First-principles data

crystal & system & method & remark & result \\
\hline
PtSi(011) surface step from PtCl2(CO)2* + SiCl3* to PtCl(CO)2* + SiCl4* (terminating layer Si, crystal axes b < a < c) & - & RPBE//rev-vdW-DF2 & a pose with a barely broken bond is lower; further bonds break past the saddle & activation barrier from the separately adsorbed reactants 0.75 eV \\
the reaction HCOOH* + F* → HCOO* + HF* on Mo(110) precovered with 7.1 F per nm² & 1.12 nm² cell & r2SCAN+rVV10//rev-vdW-DF2 & the same calculation in rev-vdW-DF2 missed its lab check on clean surfaces' barriers; the layer rearranges into a higher form than its reference, and a lower one may exist & activation barrier from the separately adsorbed reactants 0.46 eV; energy of the transition state less that on the clean surface, both relative to the gas 0.28 eV \\
the reaction AlH3F* + TiF3* → TiHF3* + AlH2F* on Al-terminated Al3Ti(110) & - & RPBE//rev-vdW-DF2 & - & activation barrier from the separately adsorbed reactants 0.26 eV \\
surface reaction AlH2(ads) + CoCl2(ads) → AlH2Cl(ads) + CoCl(ads) on Al/Co-terminated CoAl(110) & - & RPBE//rev-vdW-DF2 & the saddle is only one stage's, and another may be higher; DFT didn't follow the whole path; the top lies below the separated reactants or products & activation barrier from the separately adsorbed reactants -0.28 eV \\
elementary step WF2(ads) + H(ads) → WF(ads) + HF(ads) on tetragonal WSi2(112) with Si termination & - & RPBE//rev-vdW-DF2 & the saddle is only one stage's, and another may be higher; DFT didn't follow the whole path & activation barrier from the separately adsorbed reactants 1.28 eV \\
reaction TiCl4* + SiCl3* → TiCl3* + SiCl4* on Si-terminated C49-TiSi2(021) (axes a < c < b) & - & rev-vdW-DF2 & this method missed its lab check; the path may rise further; only an estimate, as no saddle converged; further bonds break past the saddle & activation barrier from the separately adsorbed reactants 0.02 eV \\
surface reaction C2H5* + O* ⟶ C2H4* + OH* on the Rh(111) slab & - & rev-vdW-DF2 & this method missed its lab check & activation barrier from the separately adsorbed reactants 1.05 eV \\
surface reaction Ir(CH2CHCH2)* + O* ⟶ Ir(CH2CCH2)* + OH* on the Ir(111) slab & - & r2SCAN+rVV10//rev-vdW-DF2 & the same calculation in rev-vdW-DF2 missed its lab check & activation barrier from the separately adsorbed reactants 1.85 eV \\
the reaction ZrI4* + H* → ZrI3* + HI* on Si-terminated ZrSi2(021) (axes c < a < b) & - & rev-vdW-DF2 & this method missed its lab check; the saddle is mainly another motion than the bond's breaking & activation barrier from the separately adsorbed reactants 1.87 eV \\
the reaction CH3OH* + O* → CH3O* + OH* on Ru(0001) precovered with 11.8 O per nm² & 1.02 nm² cell & optB88-vdW//rev-vdW-DF2 & the same calculation in rev-vdW-DF2 missed its lab check on clean surfaces' barriers & activation barrier from the separately adsorbed reactants 0.54 eV; reverse activation barrier from the separately adsorbed products 0.53 eV; energy of the transition state less that on the clean surface, both relative to the gas 1.26 eV \\
the reaction acac* + H2O* → Hacac* + OH* on Ni(111) & Hacac: acetylacetone (enol), acac: acetylacetonate & RPBE//rev-vdW-DF2 & - & activation barrier from the separately adsorbed reactants 0.37 eV \\
surface reaction CH2C* + O* ⟶ CHC* + OH* on the Co(0001) slab & - & RPBE//rev-vdW-DF2 & - & activation barrier from the separately adsorbed reactants 1.51 eV \\